Simulation summary

Q: What does PET-OMat-S (machine-learned potential) give for TaNiGa (110) (I4mm) (t_film = 12.1 Å)?
A: The surface energy is 1.7 J/m^2.

Q: What does LDA give for Y₂InSn₂ (100) (P4/mbm) (t_film = 7.7 Å) (remark: doubtful: it includes the strain energy of another functional's geometry)?
A: The surface energy is 0.9 J/m^2.

Task: estimate the LDA result for Ta₂Se₃ (110) (P2₁/m) (t_film = 11.9 Å) (remark: doubtful: it includes the strain energy of another functional's geometry).
Answer: surface energy 1.5 J/m^2

Task: estimate the PBEsol result for ZnSnF₆ (101̄0) (R3̄) (t_film = 7.6 Å).
Answer: surface energy 0.7 J/m^2

Task: estimate the r2SCAN result for La₃Co (100) (Pnma) (t_film = 10.4 Å).
Answer: surface energy 0.9 J/m^2

Q: What does BLYP+D3 give for CdZn₂S₃ (101̄0) (P31m) (t_film = 17.5 Å) (remark: doubtful: it includes the strain energy of another functional's geometry)?
A: The surface energy is 0.7 J/m^2.

Task: estimate the optB86b-vdW result for PdAu₂Al₆ (001) (Immm) (t_film = 12.6 Å) (remark: doubtful: it includes the strain energy of another functional's geometry).
Answer: surface energy 1.4 J/m^2

Task: estimate the PBEsol result for HfTiNi₂ (010) (P2₁/m) (t_film = 4.0 Å).
Answer: surface energy 2.2 J/m^2